Calculated properties

tetragonal NaFeI4 (space group I-4)
functional: r2SCAN+U+rVV10
noncollinear stabilization energy with the crystal structure held fixed: 0.0 meV per magnetic atom
energy gain of noncoplanar order over the lowest coplanar or collinear state: 0.0 meV per magnetic atom
energy of the FM state above the lowest magnetic order (collinear or noncollinear): 8 meV per magnetic atom
magnetization allowing for noncollinear spins: 0.00 T
m_net per magnetic atom (spins free to rotate): 0.00 μB